r2SCAN run on ScRhSnAl4 (P4/mmm, no. 123), -1% biaxial strain in the (100) plane finished: volume per atom = 18 Å³/atom
PET-MAD-S 1.6 (machine-learned potential) run on TiSiP (P4/nmm), +1% uniaxial strain along [110] finished: volume per atom = 15 Å³/atom
r2SCAN run on Sc3Cu4 (I4/mmm, no. 139), +0.8% biaxial strain in the (001) plane finished: volume per atom = 16 Å³/atom
r2SCAN run on Na2MnF6 (P-31m, no. 162), spins alternating (11-20) planes finished: volume per atom = 12 Å³/atom